First-principles data

Calculations on a defect pair of gallium-site aluminum and gallium-site lithium (Al_Ga–Li_Ga) in β-Ga2O3 (#12) (charge -1, spin 1/2, on the Ga site with 4 O at a mean 1.84 Å and the Ga site with 6 O at a mean 2.00 Å, about C1 symmetry, nucleus: Ga with 4 O at 1.83 to 1.86 Å, 4.27 Å from the atom with the most spin) with DD-PBE0 on HSE06 geometries yield a quadrupole coupling eQVzz/h of ⁶⁹Ga of 15.5 MHz and a net spin on the atom (in its Voronoi cell) of 0.000 electrons.
Calculations on a defect pair of gallium-site magnesium and a fluorine interstitial (Mg_Ga–F_i) in wurtzite GaN (charge -1, spin 1/2, about Cs symmetry, nucleus: Ga with 4 N at 1.95 to 1.96 Å, 1.95 Å from the atom with the most spin, mean of 2 alike) with PBEsol on HSE06 geometries yield a quadrupole coupling eQVzz/h of ⁶⁹Ga of 16.9 MHz and a net spin on the atom (in its Voronoi cell) of -0.005 electrons.